DFT results

DFT (PBEsol) run on cluster of 2 Ti atoms on TiN(111) where the next N layer is replaced in full by O, lowest-energy isomer identified, without surface reaction (remark: the same calculation in r2SCAN+rVV10 missed its lab check; an idealized termination) finished: energy gain per atom on clustering of isolated adatoms (positive if clustering is favorable) = -0.52 eV, energy to remove one atom from the cluster as an isolated adatom = -1.04 eV, E/atom above the bulk metal = 0.01 eV, energy released per atom on forming the adsorbed cluster from free gas-phase atoms (positive if exothermic) = 5.81 eV
ωB97M-V//r2SCAN+rVV10 run on otherwise H-covered diamond(001)-2×1, reaction CH3* → CH2* + H* (decomposition of an adsorbed fragment; the group's H moves to a surface C atom that is bonded to its site) at the two atoms of one dimer (C-CH3 and bare C), in-plane supercell area 1.01 nm² (remark: r2SCAN+rVV10 missed its lab check on barriers) finished: ΔE‡ = 1.69 eV, reverse activation energy = 1.97 eV
PBEsol on rescaled r2SCAN geometries run on cubic NiAl (Pm-3m, #221), freestanding (110) thin film (t = 0.61 nm), 3-atomic-layer slab, ordered O adsorption on the top side at a coverage of 8.6 × 10¹⁴ atoms/cm², conduction along [001] at 300 K (remark: not checked against measurements) finished: ballistic conductance per width G/W at -0.2 eV relative to the Fermi level = 6.65 G₀/nm, ballistic conductance per width G/W at -0.1 eV relative to the Fermi level = 6.74 G₀/nm, ballistic conductance per width G/W at +0.1 eV relative to the Fermi level = 5.36 G₀/nm, ballistic conductance per width G/W at +0.2 eV relative to the Fermi level = 4.59 G₀/nm
r2SCAN+rVV10 run on bare Mo(110), reaction C4H10N* → C4H9N + H* at a full inhibitor layer of butylamine (bound by BuNH2 → C4H10N* + ½ H2; 5.9 per nm²), 1.54 nm² cell (remark: this method missed its lab check on layers' densities and losses) finished: reaction energy before product desorption = -0.30 eV, reaction energy to the separated products = 1.94 eV, byproduct desorption energy, E_des = 2.24 eV
HSE06 hybrid DFT run on polar orthorhombic HfO2 (Pca2_1, #29), Ce_Hf (remark: less sure for a partly filled d or f shell; a charge may not be stable; the carriers may be the host's own; the host's gap may be too narrow; not checked against measurements) finished: (1-/2-) charge transition level above the VBM = 5.93 eV, (1-/2-) charge transition level below the CBM = 0.15 eV
CCSD(T)//ωB97X-D3(BJ) run on unimolecular decomposition of FSO3H(g) to OSFO2(g) and H(g), parent molecule: fluorosulfonic acid (remark: not checked against measurements) finished: dissociation energy at 0 K = 4.73 eV
HSE06 on r2SCAN geometries run on amorphous In-Ga-Zn-O (In:Ga:Zn = 3:1:1), O atom (bonded to 2 In, 1 Ga and 1 Zn; 2.87 Å from the defect) at an O vacancy (charge 0; the missing O was bonded to 1 In and 2 Ga; nearest metals Ga at 1.6 Å, In at 1.7 Å, Ga at 2.4 Å, Zn at 2.6 Å and In at 3.4 Å) (remark: such values missed their lab check; a learned potential made the glass) finished: ¹⁷O quadrupole coupling C_Q (eQV_zz/h) = 3.19 MHz
r2SCAN meta-GGA run on beta-Si3N4, C_i, total spin moment of 1 μB in the -1 charge state and 0 μB in the -2 charge state, with a metastable structure in the -2 charge state (remark: such energies were too low in their lab check) finished: vertical transition energy for radiative electron capture, initial charge state -1 = 0.91 eV, vertical absorption energy for exciting an electron from the defect at charge -2 to the conduction band = 3.45 eV, Eem for hole capture at q = -2 (vertical, if radiative) = 1.54 eV, vertical valence-band-to-defect transition energy, initial charge -1 = 4.08 eV
DFT-LDA run on Hf0.5Zr0.5O2:Sr (6.25 cat%) in the monoclinic P21/c phase with compensating V_O on 3.12% of sites, epitaxially strained to the (001) plane of the polar phase at 0% biaxial strain, in its own lowest-energy orientation, single Hf15Zr15Sr2O62 SQS (remark: not checked against measurements) finished: shortest cell edge in the pseudocubic setting = 5.002 Å, bpc (apc ≤ bpc ≤ cpc) = 5.219 Å, largest pseudocubic lattice parameter = 5.242 Å
harmonic transition-state theory on optB88-vdW//rev-vdW-DF2 run on cleavage of SiHN(CH3)2* into N(CH3)2* and SiH* on PtSi(011) terminated by Si (axis convention b < a < c) (remark: the same calculation in rev-vdW-DF2 missed its lab check on barriers) finished: log10 of the rate constant of the forward reaction in s⁻¹ at 200 °C = 8.1, log10 of the rate constant of the forward reaction in s⁻¹ at 300 °C = 9.0, log10 of the rate constant of the forward reaction in s⁻¹ at 400 °C = 9.6, log10 of the site-normalized backward rate constant in s⁻¹ at unit coverages, 300 °C = 7.5
ωB97M-V//ωB97X-D3(BJ) run on I⁺ + H dissociation channel of isolated HI⁺ (remark: not checked against measurements) finished: 0 K dissociation energy = 3.05 eV
transition-state theory on HSE06-D3(BJ)//r2SCAN+rVV10 run on amorphous InGaZnO4 with 6.9 OH per nm², bis(ethylcyclopentadienyl)ruthenium adsorbed, 1.16 nm² cell (remark: not checked against measurements; crowded by its periodic images; one patch of a glass that a learned potential made; the slab has a lower form) finished: Arrhenius activation energy Ea,des for desorption of the intact molecule, T = 250 °C = 1.27 eV, log10 k_des (k_des in s⁻¹) for desorption of the intact molecule at 150 °C = 2.8, log10 k_des (k_des in s⁻¹) for desorption of the intact molecule at 250 °C = 5.7, log10 k_des (k_des in s⁻¹) for desorption of the intact molecule at 350 °C = 7.6, log10 k_des (k_des in s⁻¹) for desorption of the intact molecule at 450 °C = 9.0
r2SCAN ΔSCF on r2SCAN+rVV10 geometries run on anatase TiO2(001) hydroxylated to 4.7 terminal OH groups/nm², C atom (bonded to 3 H and Si; one of 3 alike) of intact adsorbed SiMe3(NMe2), surface concentration Γ = 0.78 nm⁻² (remark: not checked against measurements; the real surface's full reconstruction is left out; at best metastable, as a reacted form is lower) finished: C 1s core-level shift (CLS) from the C site with 3 H and one Si as nearest neighbors in an isolated DMATMS molecule = -0.41 eV, initial-state contribution to the C 1s core-level shift relative to C bonded to 3 H and Si in gas-phase SiMe3(NMe2) = 0.78 eV, ΔBE_FS(C 1s) (final-state term, vs C bonded to 3 H and Si in gas-phase Me3SiNMe2) = -1.19 eV
r2SCAN meta-GGA run on amorphous In-Ga-Zn oxide (In:Ga:Zn = 1:3:2), O atom (bonded to 1 In and 2 Ga; 2.78 Å from the defect) at an O vacancy holding one H (charge -1; as H on metal; the missing O was bonded to 1 In, 1 Ga and 2 Zn; nearest metals Ga at 1.5 Å, Zn at 1.9 Å, Zn at 2.6 Å, In at 2.7 Å and Ga at 3.6 Å) (remark: such values missed their lab check; a learned potential made the glass; it may ionize in a larger cell; metals trap two of the electrons, and in HSE06 such forms are almost never as stable as charge +1) finished: ¹⁷O quadrupole coupling C_Q (eQV_zz/h) = 5.56 MHz, electric-field-gradient (EFG) asymmetry η = 0.70
r2SCAN + a Boltzmann size-effect model run on CrB-type CaSi (Cmcm), (100) top surface, current along [001], single crystal with fully diffuse surfaces (remark: not checked against measurements; its bulk resistivity comes from a calculation that missed its lab check) finished: thin-film resistivity at 295 K and 5 nm thickness = 38.9 μΩ-cm, thin-film resistivity at 295 K and 10 nm thickness = 31.4 μΩ-cm, thin-film resistivity at 295 K and 20 nm thickness = 27.4 μΩ-cm
rev-vdW-DF2 run on bimolecular surface reaction of Al(CH3)3 and RhCl(PF3)2 adsorbates to Al(CH3)3Cl and Rh(PF3)2 adsorbates on the (111) face of rhodium (remark: this method puts whole depositions too far uphill; a pose with a barely broken bond is lower) finished: reaction energy relative to isolated adsorbed species, without coadsorbate interactions = 1.27 eV
HSE06+D3(BJ)//r2SCAN+rVV10 run on a 4-atom Mn cluster on monolayer h-BN, lowest form found, unreacted with the surface (remark: the same calculation in r2SCAN+rVV10 missed its lab check) finished: energy gain per atom on clustering of isolated adatoms (positive if clustering is favorable) = 0.55 eV, energy released per atom on forming the adsorbed cluster from free gas-phase atoms (positive if exothermic) = 0.87 eV, energy required to break up into separate 2- and 2-atom clusters on the surface = 2.82 eV
HSE06 (relaxed in HSE06) run on an O vacancy holding two H in amorphous In-Zn oxide (In:Zn = 2:1), Fermi level at the conduction band minimum, against ½O2 and ½H2 (remark: a learned potential made the glass; not checked against measurements) finished: site-to-site standard deviation of the formation energy in charge state +2 = 0.37 eV, site-to-site standard deviation of the formation energy in charge state 0 = 0.31 eV
RPBE//rev-vdW-DF2 run on the reaction CH2CHCCH* + O* → CHCHCCH* + OH* on Ru(10-15) finished: transition-state energy relative to the separately adsorbed reactants = 1.63 eV
harmonic transition-state theory on rev-vdW-DF2 run on the reaction SiH2F* → SiH2* + F* on Si/Ti-terminated Ti5Si3(0001) (remark: this method missed its lab check on barriers; the program warned about an electronic state; the barrier may be too low, as DFT didn't follow the whole path) finished: log10 of the rate constant of the forward reaction in s⁻¹ at 200 °C = 8.6, log10 of the rate constant of the forward reaction in s⁻¹ at 300 °C = 9.4, log10 of the rate constant of the forward reaction in s⁻¹ at 400 °C = 9.9, log10 of the site-normalized backward rate constant in s⁻¹ at unit coverages, 300 °C = 2.8
scalar-relativistic LDA run on pair of neutral F and Si atoms in vacuum, lowest unrestricted SCF solution located (remark: unlike r2SCAN's) finished: net number of unpaired electrons at 0.125 Å = 1
ωB97M-V//ωB97X-D3(BJ) run on the gas-phase dissociative ionization e⁻ + Te(OH)(OiPr) → Te(OiPr)⁺ + OH + 2 e⁻ (remark: not checked against measurements) finished: thermodynamic energy threshold E_thr at 0 K = 10.89 eV
DFT (PBEsol) run on single tungsten adatom on tungsten (110) with nickel on a quarter of the top-layer lattice sites (remark: the same calculation in r2SCAN+rVV10 missed its lab check on metal adatoms; the added element's arrangement is assumed) finished: adsorption energy relative to the free atom (negative = bound) = -7.920 eV
r2SCAN+rVV10 run on otherwise H-passivated Si(110) surface, reaction SiHCl3(g) → SiHCl2* + Cl* (dissociative adsorption) at two top atoms that surface each other across a trough (bare Si and bare Si), in-plane supercell area 1.25 nm² finished: ZPE correction to the activation barrier, relative to the adsorbed state = -0.01 eV, ZPE contribution to the saddle-point energy relative to the separated reactants = -0.01 eV, change in the pre-reaction adsorption energy on including ZPE = 0.00 eV, ZPE correction to the reaction energy, separated reactants → product = 0.03 eV